initially bare monoclinic HfO2(-111), then modified (O replaced by 2 F: 0.8 per nm²), recoil ejection of HfF from the surface, kick along the outward normal to the group HfF as a whole with ligands that it shared with its neighbours, which has 5 Hf-O, 1 Hf-F and 1 F-Hf bonds to the surface and whose Hf lies 1.23 Å below the highest atom, 1.31 nm² cell at 0 K | r2SCAN | mean length of its Hf-O bonds to the surface (before the kick): 2.11 Å | interatomic distance in the Hf–F bond to the surface before momentum transfer: 2.78 Å | interatomic distance in the F–Hf bond to the surface before momentum transfer: 2.13 Å | Hf-F bond length within the group (before the kick): 2.14 Å | initial net Bader charge of the group: 1.91 e | pre-recoil Bader charge QB of the Hf that receives the kick: 2.67 e